Computed values

Hg8Cd7PdO16 (P21/c) by HSE06 → formation energy -0.6 eV per atom
AgAl23Sn12Te12 (P1) by HSEsol → formation energy -0.1 eV per atom
Ba3ZnO4 (Pmm2) by r2SCAN → formation energy -2.4 eV per atom
Rh2Pd2ZnIn3 (Pn-3m) by r²SCAN+rVV10 → formation energy -0.5 eV per atom
Sn2Te5 (R-3m) by r²SCAN+rVV10 → formation energy -0.1 eV per atom
Ba7Ta6O21 (R-3m) by r²SCAN+rVV10 → formation energy -3.3 eV per atom
KAlSiO4 (I-4) by r2SCAN → formation energy -3.0 eV per atom; vs measured: KAlSiO4 (kaliophilite): formation enthalpy = -2121.9 kJ/mol (298.15 K)
Ta3TeBr7 (P3m1) by vdW-DF3-opt2 → formation energy -0.8 eV per atom
RaSr2Ge2Si2Se (I4cm) by r²SCAN+rVV10 → formation energy -0.9 eV per atom
ZnZr8N4 (I4/m) by r2SCAN → formation energy -1.3 eV per atom
Ac6AsS5 (P63/mmc) by r2SCAN → formation energy -2.2 eV per atom
NaTaWO6 (Cc) by HSE06 → formation energy -2.5 eV per atom
RhSn12Ge3O31Cl (Fmm2) by HSE06 → formation energy -1.6 eV per atom
Zr7C3S6 (P-31m) by r2SCAN → formation energy -1.6 eV per atom
LaYSiPoO4 (Pbcm) by r2SCAN → formation energy -3.1 eV per atom
Sc9Mg3B12F2 (P31m) by r2SCAN → formation energy -1.0 eV per atom
Na2La2Cu(BO3)3 (Ima2) by r2SCAN → formation energy -2.7 eV per atom
Sc4Se3SCl4 (P21/m) by r²SCAN+D4 → formation energy -2.2 eV per atom
GeSi7C8 (F-43m) by r2SCAN → formation energy -0.2 eV per atom
K2Sb4O11 (Pmma) by r2SCAN → formation energy -1.6 eV per atom
Yb3IrC4 (C2/m) by r²SCAN+rVV10 → formation energy -0.4 eV per atom
CoHf(BO3)2 (R-3) by r²SCAN+U → formation energy -2.8 eV per atom
ZnAl31As31Po (R3m) by r²SCANh → formation energy -0.6 eV per atom
Cd3(BO3)2 (R-3c) by r2SCAN → formation energy -1.9 eV per atom
BeAl2SiC3 (R3m) by r2SCAN → formation energy -0.2 eV per atom
Co3GeAs2 (Pnma) by r2SCAN → formation energy -0.2 eV per atom
K3Sc7Zr3S15 (Cm) by PBEsol → formation energy -1.8 eV per atom
CaCdMn11Al7Si11O44(AsO4) (P1) by r²SCAN+U → formation energy -2.8 eV per atom
Na7Ga9S16 (P1) by r²SCAN+rVV10 → formation energy -1.1 eV per atom
Ba3Te2O7 (C2/c) by PBE0 → formation energy -2.0 eV per atom
MnCr3O6 (P2_1) by r2SCAN → formation energy -2.3 eV per atom
Cu4BC3N2 (P3m1) by r²SCAN+rVV10 → formation energy 0.0 eV per atom